Simulation summary

Within PBE0@PBE, MgZnSSe(11-20) surface (space group P3m1, no. 156) (10.1 Å slab) is found to have an electron affinity χ of 2.99 eV. Experimentally, ZnO (P63mc) has an electron affinity of 4.35 eV (approximate). The (110) surface of ZnO (zinc monoxide) (space group P42/mnm, no. 136) (17.6 Å slab) was studied in GGA-PBEsol, where its electron affinity χ equals 5.09 eV. Within HSE, a 2D sheet of Mo4Se3STe4 (remark: doubtful) is found to have an electron affinity χ of 3.38 eV. The (100) surface of CdZnTe2 (space group Pmn21) (9.0 Å film) was studied in RPBE, where its electron affinity χ equals 3.41 eV. A (110) film of Si2N2O (about 9 Å thick, with As for the outermost N) was studied in DFT-LDA, where its electron affinity χ equals 4.70 eV. A (010) slab of GaAl2P3 (gallium aluminum phosphide) (parent-cubic {110} orientation, thickness of about 12 Å, with replacement of the outermost phosphorus by antimony) was studied in RPBE+D3, where its electron affinity χ equals 3.94 eV. Within DFT-LDA, a 2D sheet of BAs (boron monoarsenide) (space group P63/mmc, no. 194) (3-layer stack) is found to have an electron affinity χ of 5.01 eV. When MgO (Fm-3m) is measured, the electron affinity is 1 eV. Within HSE06@PBE, the (110) surface of MgO (magnesium monoxide) (6.0 Å slab) is found to have an electron affinity χ of 2.45 eV. Within GGA-PBEsol, In2CS(11-20) surface (space group R3m, no. 160) (7.6 Å slab) is found to have an electron affinity χ of 4.38 eV. A (100) film of Ga5As2Sb3 (about 8 Å thick ({110} on the underlying cubic axes), with P for the outermost As) was studied in GGA-PBEsol, where its electron affinity χ equals 4.01 eV. In experiments on In2O3 (Ia-3), the electron affinity is 4.5 eV. Within GGA-PBEsol, the (100) surface of In2O3 (indium sesquioxide) (space group C2/m, no. 12) (5.8 Å slab) is found to have an electron affinity χ of 5.60 eV. Within rev-vdW-DF2, a 2D sheet of Sn2SSe (space group Amm2, no. 38) (2-layer stack) (remark: doubtful) is found to have an electron affinity χ of 3.58 eV. Experiment gives InN (P63mc) an electron affinity of 5.8 eV (approximate value). The (110) surface of InN (space group F-43m) (7.1 Å film) was studied in revTPSS, where its electron affinity χ equals 4.58 eV. Within GGA-PBE, the (11-20) surface of LiCuS (lithium copper sulfide) (space group P63/mmc, no. 194) (9.7 Å slab) is found to have an electron affinity χ of 3.42 eV. Within DFT-LDA, the (10-11) surface of akimotoite (magnesium metasilicate) (space group R-3, no. 148) (11.7 Å slab) is found to have an electron affinity χ of 2.40 eV. Within DFT-LDA, B4N3P(010) surface (space group Cm, no. 8) (4.1 Å slab) is found to have an electron affinity χ of 4.86 eV. Within HSE, a (10-10) slab of CdSe (cadmium(II) selenide) (t ≈ 8 Å, outermost Se atoms replaced with S) is found to have an electron affinity χ of 4.14 eV. The (100) surface of CsLiTeO4 (space group I-4) (15.1 Å film) was studied in GGA-PBE, where its electron affinity χ equals 4.16 eV. The (11-20) surface of MgSnN2 (magnesium tin nitride) (space group R3m, no. 160) (8.4 Å slab) was studied in DFT-LDA, where its electron affinity χ equals 5.06 eV. The (100) surface of In3Ga2Sb5 (space group C2) (10.1 Å film) was studied in GGA-PBE, where its electron affinity χ equals 4.01 eV. Experiment gives HgTe (F-43m) an electron affinity of 5.5 eV. The (10-10) surface of cinnabar HgTe (space group P3121) (13.7 Å film) was studied in GGA-PBE, where its electron affinity χ equals 4.10 eV. Within PBE0@PBE, the (100) surface of K2S3 (dipotassium trisulfide) (space group Cmc21, no. 36) (7.1 Å slab) is found to have an electron affinity χ of 2.21 eV. Within optB88-vdW, a 2D sheet of In2SeS (space group P63mc, no. 186) (2-layer stack) (remark: doubtful) is found to have an electron affinity χ of 5.20 eV. The (010) surface of Ga3AlN4 (gallium aluminum nitride) (space group Cm, no. 8) (7.9 Å slab) was studied in HSE06@PBE, where its electron affinity χ equals 3.21 eV.